First-principles data

formula	symmetry	system	functional	remark	maximum zone-center phonon frequency (no LO-TO splitting) [cm^-1]
rhombohedral zirconium(IV) telluride	R-3m, no. 166	-	rVV10	without LO-TO splitting	200
tetragonal Ga2S2Te	I4_1md, no. 109	-3% [100] uniaxial strain	r2SCAN	without LO-TO splitting	388
orthorhombic TiNi2	Cmcm, no. 63	-1% [010] uniaxial strain	SevenNet-0 (machine-learned potential)	without LO-TO splitting	275
tetragonal Al4NSb3	I-42m, no. 121	+3% [110] uniaxial strain	MACE-MPA-0 (machine-learned potential)	without LO-TO splitting	491
CdZnSSe	Cm	-	PBEsol	without LO-TO splitting	287
tetragonal InGa2Al2As5	I-4m2, no. 119	-	GFN1-xTB (tight binding)	without LO-TO splitting	340
orthorhombic silicon ditelluride	Ibam, no. 72	-0.75% (001) biaxial strain	rVV10	without LO-TO splitting	379
rhombohedral Pb2Zn3S2Se3	R3m, no. 160	-	PET-OMat-S (machine-learned potential)	without LO-TO splitting	291
orthorhombic InGaPAs	Pmm2, no. 25	-	HSE06	without LO-TO splitting	347
rhombohedral SrMgCuZn	R3m, no. 160	-	HSE06	without LO-TO splitting	279
monoclinic ZnHgSe2	Cm, no. 8	+2% [001] uniaxial strain	PBEsol	without LO-TO splitting	204
BaCaBeSb2	Cmc21	-	SevenNet-0 (machine-learned potential)	without LO-TO splitting	326
trigonal RaP2O6	P-31m, no. 162	-	r2SCAN+D4	without LO-TO splitting	914
CsAlS2	C2/c	+2.4% uniaxial strain along [010], other dimensions held	PBEsol	without LO-TO splitting	516
orthorhombic Ga3B2As5	Imm2, no. 44	-	PBEsol	without LO-TO splitting	605
GaVO4	I-4	at 2 GPa	PBEsol	without LO-TO splitting	928
Li2ZnSiTe4	I-42m	-	PET-OMAD-S (machine-learned potential)	without LO-TO splitting	373
Pd3AgCu2	P4/mmm	-	PBEsol	without LO-TO splitting	225
rhombohedral InB4NAs4	R3m, no. 160	-1.2% (10-10) biaxial strain	MACE-MPA-0 (machine-learned potential)	without LO-TO splitting	643
TlPN2	Fd-3m	-	r2SCAN	without LO-TO splitting	1275
hcp elemental iron	-	(11-20) plane strained biaxially by +1.5%, remaining dimensions unchanged	PBEsol	without LO-TO splitting	310
trigonal Sr3TiAl2O9	P-3m1, no. 164	-	SG4	without LO-TO splitting	748
monoclinic Sr2ZnGa3	Cm, no. 8	-	PBEsol	without LO-TO splitting	186
cubic Fe2TaGe	Fm-3m, no. 225	-	SevenNet-0 (machine-learned potential)	without LO-TO splitting	156